{"compound": "CuCaF₅", "space_group": "C2/c", "system": "O substituting for F (site 1 of 3), 10% O", "method": "PBEsol+DMFT", "remark": "not the ground state", "largest long-lived d-shell local moment in the paramagnetic state [μB]": 1.330, "largest unscreened (instantaneous) d-shell local moment [μB]": 1.535}
{"compound": "SnCoFe₂", "space_group": "F4̄3m", "system": "In substituting for Sn, 1 in 8", "method": "PBEsol+DMFT", "largest long-lived d-shell local moment in the paramagnetic state [μB]": 2.559, "largest unscreened (instantaneous) d-shell local moment [μB]": 2.759}
{"compound": "MnCuTlSe₂", "space_group": "I4̄m2", "system": "neutral Se vacancy, 25-atom cell", "method": "PBEsol+DMFT", "remark": "not the ground state", "largest long-lived d-shell local moment in the paramagnetic state [μB]": 4.774, "largest unscreened (instantaneous) d-shell local moment [μB]": 4.799}
{"compound": "Z-phase CrNbN", "method": "PBEsol+DMFT", "largest long-lived d-shell local moment in the paramagnetic state [μB]": 0.155, "largest unscreened (instantaneous) d-shell local moment [μB]": 1.917}
{"compound": "BaMn2Ge2", "space_group": "I4/mmm", "system": "(100) surface, 6.0 Å film", "method": "PBEsol+DMFT", "largest long-lived d-shell local moment in the paramagnetic state [μB]": 2.863, "largest unscreened (instantaneous) d-shell local moment [μB]": 3.173}
{"compound": "ScV2", "space_group": "I4/mmm", "system": "(110) surface, 9.0 Å film", "method": "PBEsol+DMFT", "largest long-lived d-shell local moment in the paramagnetic state [μB]": 0.698, "largest unscreened (instantaneous) d-shell local moment [μB]": 2.127, "m*/m_band": 1.423}
{"compound": "ZnNi₃Si₂", "space_group": "P6/mmm", "system": "neutral Si vacancy, 36-atom cell", "method": "PBEsol+DMFT", "largest long-lived d-shell local moment in the paramagnetic state [μB]": 0.061, "largest unscreened (instantaneous) d-shell local moment [μB]": 0.964}
{"compound": "NiBa₃O₄", "space_group": "R3̄c", "method": "PBEsol+DMFT", "largest long-lived d-shell local moment in the paramagnetic state [μB]": 1.876, "largest unscreened (instantaneous) d-shell local moment [μB]": 1.922}
{"compound": "Mn2Ga2S5", "space_group": "P-3m1", "method": "PBEsol+DMFT", "remark": "not the ground state", "largest long-lived d-shell local moment in the paramagnetic state [μB]": 4.758, "largest unscreened (instantaneous) d-shell local moment [μB]": 4.784}
{"compound": "WHfMn₂O₈", "space_group": "Cmmm", "method": "PBEsol+DMFT", "remark": "not the ground state", "largest long-lived d-shell local moment in the paramagnetic state [μB]": 3.861, "largest unscreened (instantaneous) d-shell local moment [μB]": 3.945}
{"compound": "NaNiO2", "space_group": "P21/c", "system": "(010) surface, 6.0 Å film", "method": "PBEsol+DMFT", "largest long-lived d-shell local moment in the paramagnetic state [μB]": 1.810, "largest unscreened (instantaneous) d-shell local moment [μB]": 1.875}
{"compound": "Ni₆PdFe₂", "system": "thin (001)-oriented layer, about 7 Å thick (on the ordered crystal's own axes), with Mn for the outermost Ni", "method": "PBEsol+DMFT", "largest long-lived d-shell local moment in the paramagnetic state [μB]": 4.013, "largest unscreened (instantaneous) d-shell local moment [μB]": 4.084}